Computed values

the aqueous cleavage of the Si-N bond of Si(NHSiH3)2(OH)-NHSiH3 (a cluster model of silicon nitride) by water (helped by H2SO4), 3 further explicit waters, etchant at 1 mol/L, its parts already together, associative path; PBE0-D3(BJ)/SMD//B3LYP-D4 (remark: this method missed its lab check; ωB97M-V's Si-N barriers are far below those from measured etch rates); Gibbs energy of activation at 25 °C taken as the largest increase from the reactants or any preceding minimum: 38.1 kJ/mol; log10(k_Eyring/s⁻¹) per bond at 25 °C with 1 mol/L pre-associated etchant: 6.1
Si–O bond cleavage in Si(OH)2F-OSi(OH)3 (SiO2 cluster model) by HF with H3PO4 in aqueous solution, microsolvated by 3 additional H2O, c(preassociated etchant) = 1 mol/L, associative path; r2SCAN-D4/SMD//B3LYP-D4 (remark: this method missed its lab check); Gibbs energy of activation at 25 °C taken as the largest increase from the reactants or any preceding minimum: 31.8 kJ/mol; log10(k_Eyring/s⁻¹) per bond at 25 °C with 1 mol/L pre-associated etchant: 7.2
aqueous cleavage of the Sn-O bond of Sn(CH3)(OH)2-OSn(OH)2CH3 (a cluster model of a tin-oxo resist) by HF2⁻, with 3 more explicit water molecules and 1 mol dm⁻³ etchant, entering group attaches to the metal first, not the most favourable route found; ωB97M-V/C-PCM//B3LYP-D4 (remark: this method missed its lab check; the metal has fewer neighbors than in many solids, so may react far more easily than its film; the metal may hold too few waters; ωB97M-V's barriers on metals are below measured ones; forms with a further bridge, which can be much lower, were left out); Gibbs energy of activation at 25 °C taken as the largest increase from the reactants or any preceding minimum: 38.6 kJ/mol
hydrolysis of the Si-Si bond in Si(SiH3)2(OH)-SiH3 (a cluster model of silicon) in aqueous solution, model with 4 extra explicit waters, reacting associatively in pure water; r2SCAN-D4/SMD//B3LYP-D4 (remark: this method missed its lab check); Gibbs energy of activation at 25 °C taken as the largest increase from the reactants or any preceding minimum: 94.8 kJ/mol; common logarithm of the transition-state theory (TST) rate per bond per second in pure water at 25 °C: -3.8
Si-Si bond oxidation by H2O2 in water (silicon cluster model Si(OH)3-SiH3), with 6 extra water molecules treated explicitly, 1 mol L⁻¹ etchant, oxidation via a multistep mechanism; PBE0-D3(BJ)/SMD//B3LYP-D4 (remark: this method missed its lab check); Gibbs energy of activation at 25 °C taken as the largest increase from the reactants or any preceding minimum: 80.5 kJ/mol; log10 k (Eyring, per bond, k in s⁻¹, 25 °C, 1 M etchant): -1.3
the aqueous oxidation of the Si-H bond of Si(SiH3)2F-H (a cluster model of silicon) by HO2⁻, 3 further explicit waters, etchant at 1 mol/L, multistep oxidation; ωB97M-V/C-PCM//B3LYP-D4 (remark: this method missed its lab check; probably too high, as this functional overestimates saddles with a long O-O bond); Gibbs energy of activation at 25 °C taken as the largest increase from the reactants or any preceding minimum: 74.3 kJ/mol; log10 k (Eyring, per bond, k in s⁻¹, 25 °C, 1 M etchant): -0.2
aqueous cleavage of the B-O bond of B(OH)2-OPO(OH)2 (a cluster model of borophosphosilicate glass) by acid hydrolysis with H3O⁺, 3 additional explicit water molecules, 1 M etchant, associative pathway, not the lowest path found; LC-ωPBE-D3(BJ)/SMD//B3LYP-D4 (remark: this method missed its lab check; probably too high, as the hydronium must stay beside the bond); Gibbs energy of activation at 25 °C taken as the largest increase from the reactants or any preceding minimum: 48.0 kJ/mol
aqueous cleavage of the Si-Si bond of SiH3-SiH3 (a cluster model of silicon) by OH⁻ with N(CH3)4⁺, microsolvated by 3 additional H2O, c(preassociated etchant) = 1 mol/L, associative path; LC-ωPBE-D3(BJ)/SMD//B3LYP-D4 (remark: this method missed its lab check); Gibbs energy of activation at 25 °C taken as the largest increase from the reactants or any preceding minimum: 46.0 kJ/mol; log10(k_Eyring/s⁻¹) per bond at 25 °C with 1 mol/L pre-associated etchant: 4.7
Si-Si bond-breaking attack of HF2⁻(aq) on the SiH(OH)2-SiH3 cluster model of silicon, associative attack at 1 molar etchant, with 3 more water molecules included explicitly; ωB97M-V/SMD//B3LYP-D4 (remark: this method missed its lab check); Gibbs energy of activation at 25 °C taken as the largest increase from the reactants or any preceding minimum: 51.4 kJ/mol; log10 k (Eyring, per bond, k in s⁻¹, 25 °C, 1 M etchant): 3.8; Eyring log(k_2/M⁻¹ s⁻¹) per bond at 25 °C and infinite dilution: 3.8
HF2⁻-mediated Si–N bond scission in the SiCN model cluster Si(NH2)3-N(CH3)SiH3 in water, associative attack at 1 molar etchant, with 3 more water molecules included explicitly; LC-ωPBE-D3(BJ)/SMD//B3LYP-D4 (remark: this method missed its lab check; probably overstates the barrier, as another protonated group would leave first; ωB97M-V's Si-N barriers are far below those from measured etch rates); Gibbs energy of activation at 25 °C taken as the largest increase from the reactants or any preceding minimum: 59.7 kJ/mol; log10 k (Eyring, per bond, k in s⁻¹, 25 °C, 1 M etchant): 2.3
Ge–H bond breaking by F⁻ attack on Ge(SiH3)(OH)2-H in water (cluster model for SiGe), associative attack at 1 molar etchant, with 3 more water molecules included explicitly; LC-ωPBE-D3(BJ)/SMD//B3LYP-D4 (remark: this method missed its lab check; ωB97M-V's barriers for Ge and SiGe are far above those from measured etch rates); Gibbs energy of activation at 25 °C taken as the largest increase from the reactants or any preceding minimum: 143.9 kJ/mol; log10 k (Eyring, per bond, k in s⁻¹, 25 °C, 1 M etchant): -12.4
the aqueous oxidation of the Si-H bond of SiH(SiH3)2-H (a cluster model of silicon) by Cl2, 3 further explicit waters, etchant at 1 mol/L, one-step oxidation; ωB97M-V/SMD//B3LYP-D4 (remark: this method missed its lab check); Gibbs energy of activation at 25 °C taken as the largest increase from the reactants or any preceding minimum: 52.8 kJ/mol; log10 k (Eyring, per bond, k in s⁻¹, 25 °C, 1 M etchant): 3.5; Eyring log(k_2/M⁻¹ s⁻¹) per bond at 25 °C and infinite dilution: 3.5
aqueous-phase Si–N bond cleavage by H2O in the silicon nitride model cluster Si(NHSiH3)(OH)2-NHSiH3, model with 3 extra explicit waters, reacting associatively in pure water; ωB97M-V/C-PCM//B3LYP-D4 (remark: this method missed its lab check; ωB97M-V's Si-N barriers are far below those from measured etch rates); Gibbs energy of activation at 25 °C taken as the largest increase from the reactants or any preceding minimum: 98.6 kJ/mol; common logarithm of the transition-state theory (TST) rate per bond per second in pure water at 25 °C: -4.5
aqueous-phase reaction of HF with SiH2(OH)-SiH2SiH3 (Si cluster model) that breaks the Si-Si bond, associative attack at 1 molar etchant, with 3 more water molecules included explicitly; DLPNO-CCSD(T)/CBS//B3LYP-D4 plus ωB97M-V/SMD solvation (remark: this method missed its lab check); Gibbs energy of activation at 25 °C taken as the largest increase from the reactants or any preceding minimum: 86.7 kJ/mol; log10 k (Eyring, per bond, k in s⁻¹, 25 °C, 1 M etchant): -2.4
Si-Ge bond-breaking step in wet etching of SiGe (modeled by the SiH3-GeH3 cluster) by liquid water, 3 additional explicit water molecules, pure water, associative pathway, not the lowest one found; ωB97M-V/C-PCM//B3LYP-D4 (remark: this method missed its lab check; rough, as a constrained structure stands in for a saddle; ωB97M-V's barriers for Ge and SiGe are far above those from measured etch rates); Gibbs energy of activation at 25 °C taken as the largest increase from the reactants or any preceding minimum: 134.2 kJ/mol
the aqueous cleavage of the Si-N bond of Si(NHSiH3)(NH2)2-NH2 (a cluster model of silicon nitride) by water, 3 further explicit waters, in pure water, associative path; ωB97M-V/C-PCM//B3LYP-D4 (remark: this method missed its lab check; ωB97M-V's Si-N barriers are far below those from measured etch rates); Gibbs energy of activation at 25 °C taken as the largest increase from the reactants or any preceding minimum: 81.0 kJ/mol; common logarithm of the transition-state theory (TST) rate per bond per second in pure water at 25 °C: -1.4